First-principles data

amorphous Ga2O3, O atom (bonded to 3 Ga; 3.98 Å from the defect) at an O vacancy holding two H (charge 0; as two H on metals; the missing O was bonded to 4 Ga; nearest metals Ga at 1.8 Å, Ga at 2.1 Å, Ga at 2.2 Å, Ga at 2.3 Å and Ga at 3.2 Å); LAK on r2SCAN geometries (remark: such values missed their lab check; a learned potential made the glass); oxygen-17 quadrupolar coupling C_Q: 5.09 MHz
bare Mo(110), surface Mo atom (bonded to 10 Mo, and to F of the adsorbate; 0.1 Å above the adsorbate-free surface's top heavy atom; one of 3 alike) beside intact adsorbed HfF4, coverage 0.89 per nm²; PBEsol ΔSCF on r2SCAN+rVV10 geometries (remark: its lab check passed, but had no case like this); Mo 3d5/2 binding energy (referenced to the Fermi level, calibrated to one measured line): 227.96 eV; Mo 3d5/2 chemical shift referenced to the substrate's own Mo 3d5/2 line: 0.06 eV
metal-insulator-metal stack of monoclinic (010) HfO2 with (001) TiN electrodes, O atom (bonded to 3 Hf at 2.06 to 2.25 Å and 1 La at 2.38 Å; bonded to the added La; 4.4 Å into the monoclinic HfO2(010) from the electrode's outer plane) at La on Hf's site (2.8 Å into the monoclinic HfO2(010) from the electrode's outer plane) in a stack; PBEsol ΔSCF on r2SCAN geometries (remark: atoms' shifts narrowly missed their lab check; one small model of the interface; the stack has a lower, rebuilt form; the shift's zero is unsure by a few tenths of an eV); O 1s core-level binding-energy shift ΔEB from the mean peak position 3 to 5.5 Å from the metal in monoclinic HfO2(010) with the defect absent: -0.05 eV; initial-state term of ΔEB(O 1s) relative to the mean EB at 3–5.5 Å from the metal in defect-free monoclinic HfO2(010): -0.15 eV; core-hole screening contribution to the O 1s BE shift, referenced to the average over sites 3–5.5 Å from the metal in defect-free m-HfO2(010): 0.10 eV
non-crystalline SiO2 with 4.1 surface OH groups per square nanometer, reaction O-[C5H13O2Si]* + Hf(MeCp)2Me(OMe) → O-Hf(MeCp)2(OMe)* + [C5H13O2Si]Me (Hf(MeCp)2Me(OMe) = methoxo(methyl)bis(methylcyclopentadienyl)hafnium) at a full inhibitor layer of trimethoxy(propyl)silane (bound by Si(nPr)(OMe)3 + H* → SiC5H13O2* + CH4O; 2.8 per nm²), less one molecule per cell,, slab cell with a surface area of 1.45 nm²; r2SCAN+rVV10 (remark: a spectator ligand has slipped on or left its metal; an unconfirmed saddle; one patch of a glass that a learned potential made; the slab has a lower form); partial charge of the reacting O atom at the transition state from Bader analysis: -1.61 e; partial charge of the reacting Si atom at the transition state from Bader analysis: 3.11 e; partial charge of the reacting Hf atom at the transition state from Bader analysis: 2.43 e; partial charge of the reacting C atom at the transition state from Bader analysis: -0.79 e
SiI3N(CH3)2 adsorbed on Si-terminated t-WSi2(112); r2SCAN+rVV10//rev-vdW-DF2 (remark: the same calculation in rev-vdW-DF2 missed its lab check on binding energies); harmonic ΔG_ads at 200 °C, 10 Pa: 0.29 eV; harmonic ΔG_ads at 300 °C, 10 Pa: 0.60 eV; harmonic ΔG_ads at 400 °C, 10 Pa: 0.90 eV
surface-bound IrH(PF3)2 on IrSi (011) in the b < a < c axis setting, Si-terminated; r2SCAN+rVV10//rev-vdW-DF2 (remark: the same calculation in rev-vdW-DF2 missed its lab check); E_form using solid Ir and HF, PH3 and H2 gases as references: -6.96 eV
corundum (alumina), substitutional Si on the Al site, most stable geometry for each charge state; r2SCAN (remark: not checked against measurements); (+/−) CTL above the VBM: 6.26 eV; rate of change with pressure of ET − EV for the (+1/-1) level: 36 meV/GPa; pressure coefficient of EC − ε(+1/-1): 13 meV/GPa
ceria (CeO2) (Fm-3m), W on Ce's site; HSE06; nearest-neighbor W-O distance (charge state +2): 1.81 angstrom; tungsten displacement from the lattice site in the +2 charge state: 0.03 angstrom; nearest-neighbor W-O distance (charge state +1): 1.80 angstrom; tungsten displacement from the lattice site in the +1 charge state: 0.06 angstrom
F-43m GaAs host with carbon incorporated at 3.12% of the arsenic lattice positions (6.9×10²⁰ cm⁻³), neutral dopants arranged periodically, fixed undoped r2SCAN cell, without spin-orbit interaction; r2SCAN (remark: the same calculation in HSE06 missed its lab check); theoretical Eg(doped) − Eg(undoped), taken between host-like band edges: -0.162 eV
hydroxylated monoclinic HfO2(-111) surface with terminal and bridging OH densities of 2.3 and 2.3 nm⁻², respectively, reaction O-H* + SiH3(NSi2H6) → O-SiH3* + disilazane (first ligand exchange), lateral cell area of 1.31 nm²; transition-state theory on RPBE//r2SCAN+rVV10 (remark: r2SCAN+rVV10 missed its lab check on barriers; other bonds change too; the products lie above the transition state); log10 of the number of barrier crossings per second per free site from the gas at 1 Torr, 200 °C: -9.1; log10 of the number of barrier crossings per second per free site from the gas at 1 Torr, 300 °C: -7.7; log10 of the number of barrier crossings per second per free site from the gas at 1 Torr, 400 °C: -6.7
reaction EtCpH* → (EtCp)* + H* on Si-terminated CoSi2(111), EtCpH: 1-ethylcyclopentadiene; harmonic transition-state theory on optB88-vdW//rev-vdW-DF2 (remark: the same calculation in rev-vdW-DF2 missed its lab check on barriers); log10 k_fwd (s⁻¹) at 200 °C: 8.5; log10 k_fwd (s⁻¹) at 300 °C: 9.6; log10 k_fwd (s⁻¹) at 400 °C: 10.4; log10 of the reverse reaction rate per site in s⁻¹ at unit coverages and 300 °C: 7.9; log10 of the reactive uptake coefficient per gas-surface collision at T = 300 °C: -0.8
InGaZnO4 in a low-density amorphous state at 5.24 g/cm³, O atom (bonded to 3 In at 2.05 to 2.13 Å), quenched, defect-free, sample ID 8; HSE06 on r2SCAN geometries (remark: such values missed their lab check; a learned potential made the glass); oxygen-17 quadrupolar coupling C_Q: 5.98 MHz